Computed values

Compound	Symmetry	Case	Functional	Calculated smallest direct gap [eV]
monoclinic Mg<sub>3</sub>BiClI<sub>2</sub>	Pm	-	LDA+SOC	0.395
BaC2	C2/m	-	r²SCAN+D3(BJ)-ATM	2.517
tetragonal ordered In<sub>0.8</sub>Al<sub>0.2</sub>As	I-4m2	-	LC-ωPBE	4.994
orthorhombic Sc<sub>2</sub>InN<sub>3</sub>	Immm	uniaxial strain ε = +2% along [100]	HSE	2.864
rhombohedral BeMg<sub>4</sub>SSe<sub>4</sub>	R3m	-	optB86b-vdW	2.633
delafossite LaCuO<sub>2</sub>	-	uniaxial strain ε = +2% along [11-20]	MS1	2.835
monoclinic Ag<sub>2</sub>MgGeSe<sub>2</sub>Te<sub>2</sub>	C2	using the Ag<sub>2</sub>CdGeSe<sub>2</sub>Te<sub>2</sub> cell parameters	r²SCAN	0.470
tetragonal Cs<sub>2</sub>HgTe<sub>2</sub>	I4/mmm	-	rMGGAC	2.508
Pb2ZnSn3S6	C2/m	on the lattice of Pb2CdSn3S6	HSE	1.391
trigonal Ca<sub>2</sub>In<sub>2</sub>Se<sub>5</sub>	P-3m1	-	r²SCAN+D3(BJ)	0.592
Li2PbGeS4	I-42m	-2.4% uniaxial strain along [001]	DD-r²SCANH	3.536
CsMgP	P4/nmm	-	DD-r²SCANH	2.432